DFT results

## TiVO4 (Imm2)
RPBE results
remark: doubtful: it includes the strain energy of another functional's geometry
energy of formation: -2.5 eV/atom

## CLYC (caesium lithium yttrium chloride)
DFT (r2SCAN) results
mean electron mass: 1.41 m_e

## hexagonal ordered MnSe0.5Te0.5 (P-6m2, No. 187), uniaxial ε_[0001] = -3.6%, ε_⊥ = 0
DFT-PBEsol results
net moment: 0.0 μB/atom

## rhombohedral Al2NP (R3m, No. 160), uniaxial ε_[1-100] = +1.6%, ε_⊥ = 0
DFT (r2SCAN) results
remark: without LO-TO splitting
top optical phonon: 652 cm-1